Simulation summary

* clean (110)-oriented AlAs surface, reaction N (adatom) + As (top layer) → N (top layer) + As (adatom) (incorporation of an adatom), 1.36 nm² cell: rev-vdW-DF2//r²SCAN+rVV10 (remark: not checked against measurements; includes a rearrangement of the surface) E_incorp (negative if energetically favourable) -1.37 eV
* clean (110)-oriented InAs surface, reaction Si (adatom) + In (top layer) → Si (top layer) + In (adatom) (incorporation of an adatom), 1.57 nm² cell: RPBE//r²SCAN+rVV10 (remark: not checked against measurements) E_incorp (negative if energetically favourable) -1.29 eV